Ga_As near the interface of Al$_{2}$O$_{3}$-capped, cation-terminated In$_{0.5}$Ga$_{0.5}$As(001), at 2.6 Å into In$_{0.5}$Ga$_{0.5}$As off interface 1, the cation-terminated In$_{0.5}$Ga$_{0.5}$As (001) upper face bordering Al$_{2}$O$_{3}$, with bonds to 2 Ga and 2 In by TASK (remark: one site in one model; a metastable level in HSE06; includes a wider rearrangement of the stack; not converged with the cell's size; its depth differs with its charge; the same calculation in HSE06 missed its lab check) → energy of the +2/+1 transition level relative to the valence-band edge of In$_{0.5}$Ga$_{0.5}$As 0.48 eV